DFT results

crystal & symmetry & system & method & remark & result & expt. \\
\hline
Ag1 Ba2 Bi4 Li3 & P-4m2, No. 115 & - & r2SCAN+rVV10 & - & volumetric mass density 7.39 g/cc; decomposition energy (negative if stable) -1 meV atom⁻¹; atomisation energy per atom 3.02 eV atom⁻¹; N(EF) 0.35 per eV per atom & - \\
ScCoGe & Pnma & - & DFT (PBEsol) & - & bulk modulus B0 142 GPa & - \\
Ga4 Ho3 & Immm, No. 71 & - & r2SCAN+rVV10 & - & energy width of the hyperbolic regime 0.00 eV; chroma C* 12; CIELAB L* 74; colour coordinate a* 2; colour coordinate b* 11; minimum plasma energy over polarizations 2.36 eV & - \\
In8S & I4/mmm & - & r2SCAN meta-GGA & - & volumetric mass density 6.76 g/cc; atomisation energy per atom 2.52 eV atom⁻¹; N(EF) 0.37 per eV per atom & - \\
Sr4SeS3 & C2/m & - & AMSET without the carriers' screening of phonons (r2SCAN's bands fitted to HSE06's, with spin-orbit coupling) & - & electron mobility at 900 K (AMSET) 8 cm² V⁻¹ s⁻¹; peak n-type thermoelectric power factor S²σ at 900 K from AMSET 9.9 μW/(cm K²); S (AMSET, ne = 10¹⁹ cm⁻³, T = 900 K) -436 uV/K; peak n-type ZT at 900 K with an assumed lattice thermal conductivity 0.56; second-best-axis μn at 900 K computed with AMSET 8 cm² V⁻¹ s⁻¹; 1/τ_POP (electrons, pure crystal, 900 K) 488.3 per ps & - \\
In1 Na1 Te4 Zn2 & I-4, No. 82 & - & r2SCAN+rVV10 & - & shear modulus G 12 GPa; Young's modulus 33 GPa & - \\
Cu2 Ge1 Hg1 S1 Te3 & Cm, No. 8 & - & r2SCAN+rVV10 & - & Λ at κ_cum/κL = 0.5 (r2SCAN phonon BTE, 300 K) 78.8 nm; four-phonon scattering fraction for heat-carrying modes at 300 K from the Boltzmann transport equation with r2SCAN 19.6 % & - \\
Ti4CN3 & R-3m & - & phonons alone in r2SCAN, at 300 K & - & electronic mean free path ℓ at T = 300 K calculated with r²SCAN 5.0 nm & - \\
Ba2 Hf1 O6 Sn1 & Fm-3m, No. 225 & - & r2SCAN meta-GGA & - & bulk modulus B0 166 GPa & - \\
C14 Nb₂Co₃Si & - & - & r2SCAN meta-GGA & - & energy width of the hyperbolic regime 0.00 eV; chroma C* 2; CIELAB L* 80.5; colour coordinate a* -1; colour coordinate b* -2; minimum plasma energy over polarizations 2.91 eV & - \\
Al1 Ga4 Sb5 & Imm2, No. 44 & - & Boltzmann equation in r2SCAN+rVV10 & - & fractional contribution of intermode tunnelling to κph at T = 300 K from the phonon Boltzmann equation in r2SCAN 0.62 %; anisotropy factor κ_lat(max)/κ_lat(min) at T = 300 K from the BTE with the r2SCAN meta-GGA 1.24; lattice thermal conductivity along the least conductive direction at 300 K (BTE, r2SCAN) 28.55 W/m·K; r2SCAN BTE mode-averaged phonon linewidth normalized by frequency at 300 K 0.48 %; r²SCAN+rVV10 κl,avg at T = 300 K 32.1 W/m·K & - \\
Ca2 Pd1 Zn2 & Immm, No. 71 & (011) facet & r2SCAN meta-GGA & - & vacuum work function 2.73 eV & - \\
CdZn4Te5 & P3m1 & - & HSE06 hybrid DFT & - & computed Eg^dir 1.78 eV; computed electronic band gap Eg with SOC included 1.47 eV; volumetric mass density 5.55 g/cc; decomposition energy (negative if stable) 17 meV atom⁻¹ & - \\
CoPd2Te2 & Ibam & - & r2SCAN, intrinsic part, bands filled at 300 K & - & spin Hall conductivity (r2SCAN) 180 ħ/e S/cm; SHC for spin along the spin-current direction (r2SCAN) 76 ħ/e S/cm & - \\
Na2 O4 Pt1 Zn1 & P2/m, No. 10 & - & r2SCAN meta-GGA & - & bulk modulus B0 119 GPa & - \\
B4 Cr2 Mn1 Mo3 & Amm2, No. 38 & - & r2SCAN meta-GGA & - & atomic volume 10.2 Å3/atom & - \\
F1 O1 V1 & Pmn2₁, No. 31 & - & r2SCAN+U & - & volumetric mass density 4.33 g/cc; decomposition energy (negative if stable) 8 meV atom⁻¹ & F1 O1 V1 (rutile, P42/mnm): density = 4.41 g/cm³ (X-ray density, X-ray cell) \\
Li4 Mn1 Ni3 O16 P4 & Pm, No. 6 & - & Boltzmann equation in r2SCAN+U & without scattering by spins & κ_lat anisotropy ratio (max/min) at 300 K from BTE calculations using r2SCAN with a Hubbard U correction 1.28; minimum over directions of the lattice thermal conductivity κl at 300 K from Boltzmann transport using r2SCAN with a Hubbard U correction 3.25 W/m·K; average lattice thermal conductivity at 300 K (r2SCAN+U) 3.75 W/m·K & - \\
Bi3 In1 O16 Ta4 & P2, No. 3 & (21-1) facet & r2SCAN meta-GGA & perhaps lowered by a distortion & γ_surf 0.86 J/m^2 & - \\
Al5 Ba5 Cd1 & P-6m2, No. 187 & - & r2SCAN meta-GGA & - & bulk modulus B0 27 GPa & - \\
NaCaYMoO6 & P21 & - & r2SCAN meta-GGA & - & heat of formation -2.87 eV atom⁻¹ & - \\
Co4 Cu1 In1 Te8 & F-43m, No. 216 & - & r2SCAN meta-GGA & - & heat of formation -0.14 eV atom⁻¹ & - \\
Y2O2(O2) & C2/m & - & Boltzmann equation in the hybrid HSE06 & - & off-diagonal fraction κOD/κL at 300 K from phonon Boltzmann transport at the HSE06 level 1.16 %; max-to-min anisotropy ratio of the phonon thermal conductivity at 300 K from HSE06 BTE calculations 1.18; lowest principal lattice thermal conductivity (LTC) at 300 K from an HSE06 phonon BTE calculation 15.13 W/m·K; mean ratio of phonon linewidth to phonon frequency at 300 K from the Boltzmann equation with HSE06 force constants 1.24 %; HSE06 lattice thermal conductivity κ_lat at 300 K, averaged over x, y and z 16.94 W/m·K & - \\
Bi1 S3 Sc1 & Pnma, No. 62 & temperature: 600, bands: hse06, carriers: holes, doping: 19 & derived from AMSET without the carriers' screening of phonons (r2SCAN's bands fitted to HSE06's, with spin-orbit coupling), and from the phonons' Boltzmann equation (r2SCAN+rVV10) & - & ZT_max (p-type, T = 600 K, κph scaled from 300 K) 0.168 & - \\